WC predicts that rutile SnO2 (under biaxial strain of +1.5% in the (100) plane) has an E_strain of 3.859 meV/atom and an average in-plane stress (σxx + σyy)/2 (tensile > 0) of 3.293 GPa.
PBEsol predicts that W3Au [Pm-3n] (+0.8% uniaxial strain along [111]) has an E_strain of 0.304 meV/atom and a uniaxial tensile stress (negative in compression) of 0.937 GPa.
TPSSh gives trigonal Te [P3121] (uniaxially strained by +2.4% along [0001]) an E_strain of 2.542 meV/atom and a uniaxial tensile stress (negative in compression) of 0.983 GPa.
MACE-MPA-0 (machine-learned potential) gives VW2Si6 [Immm] (+1.6% uniaxial strain along [100], other dimensions held) an E_strain of 4.901 meV/atom and a uniaxial tensile stress (negative in compression) of 7.255 GPa.
r²SCAN gives monoclinic CoCu11 [C2/m] (under biaxial strain of +3% in the (010) plane) (remark: doubtful) an E_strain of 17.78 meV/atom.
MEAM (force field) gives orthorhombic MnFe14Co [Cmmm] (uniaxial ε_[100] = +1%, ε⊥ = 0) an E_strain of 0.856 meV/atom and a uniaxial tensile stress (negative in compression) of 2.301 GPa.
PBEsol gives rhombohedral Pb4SnS2Se3 [R-3m] (under biaxial strain of -2% in the (0001) plane) an E_strain of 5.473 meV/atom and an average in-plane stress (σxx + σyy)/2 (tensile > 0) of -1.622 GPa.
rVV10 gives triclinic C6H3I2NSe3 [P-1] (uniaxially strained by +3% along [010]) an E_strain of 0.506 meV/atom and a uniaxial tensile stress (negative in compression) of 0.285 GPa.
PET-OMAD-S (machine-learned potential) gives rhombohedral Mo6Al7 [R-3m] (uniaxially strained by +2% along [0001]) an E_strain of 5.245 meV/atom and a uniaxial tensile stress (negative in compression) of 5.735 GPa.
r²SCAN gives rhombohedral PtIn2GeO6 [R3] (uniaxially strained by +2.4% along [0001]) an E_strain of 2.595 meV/atom and a uniaxial tensile stress (negative in compression) of 2.959 GPa.
EAM (force field) gives TaNi3 [Pmmn] (-1% biaxial strain in the (001) plane) an E_strain of 2.488 meV/atom and an average in-plane stress (σxx + σyy)/2 (tensile > 0) of -3.347 GPa.
HSE06 predicts that rhombohedral B7As3Sb4 [R3] (under biaxial strain of -2.4% in the (0001) plane) (remark: doubtful: two programs disagree under PBEsol) has an E_strain of 19.71 meV/atom.